Simulation summary

Q: What does DFT-LDA give for neutral interstitial O (O_i) in ZrPd6Zn (space group P4/mmm) (supercell size: 32 atoms, reference: pure elements) (remark: doubtful: it includes the strain energy of another functional's geometry)?
A: The formation enthalpy is -1.61 eV.

Q: What does DFT (PBEsol) give for PbSnSe2 (100) (space group P4/nmm) (6.5 Å thick film)?
A: The surface energy σ is 0.48 J m⁻².